First-principles data

Task: estimate the HSE result for monoclinic Cu2HgSnTe3S [Cm].
Answer: calculated smallest direct gap 0.40 eV and calculated band gap including spin-orbit coupling 0.22 eV

Task: estimate the RPBE result for chalcopyrite magnesium silicon arsenide [I-42d] (remark: +0.22 eV on another face).
Answer: CH3 adsorption energy (RPBE) 0.52 eV

Task: estimate the r²SCAN result for trigonal La3Te2S [P-3m1].
Answer: ρ 6.26 g/cm^3, energy relative to competing phases 23 meV/atom, E_coh per atom 5.22 eV per atom and electronic density of states at the Fermi level N(EF) 0.68 per eV per atom

Q: What does a fit to the RPA's screening (on r2SCAN's bands) give for wurtzite beryllium oxide [P63mc]?
A: The screening parameter is 1.54 Å⁻¹.

Q: What does r2SCAN+rVV10 give for monoclinic CrGa31Sb24As8 [Cm]?
A: The compression modulus is 59 GPa.

Q: What does r²SCAN give for tetragonal Ba3Sc2O5Te [P4/mmm]?
A: The calculated E_gap is 2.27 eV.

Q: What does r²SCAN give for triclinic Co3Ga6Al18F [P1] (treated as non-magnetic)?
A: The calculated E_gap is 0.00 eV.

Task: estimate the DD-RSH-CAM result for rhombohedral InSnCl3 [R-3].
Answer: bandgap calculated with the DD-RSH-CAM functional 4.09 eV

Task: estimate the r²SCAN result for the (31-1) surface of Zn2Sn2As3P [C2] (remark: may be polar).
Answer: specific surface energy 0.79 J m⁻²

Task: estimate the HSE result for orthorhombic CaAlO(BO3) [Ccc2].
Answer: calculated E_gap 6.55 eV

Task: estimate the r²SCAN result for the orthorhombic SrMgPd (101) surface [Pnma].
Answer: specific surface energy 0.64 J m⁻²

Task: estimate the r²SCAN result for rhombohedral Ca2YSbO6 [R-3].
Answer: calculated E_gap 4.79 eV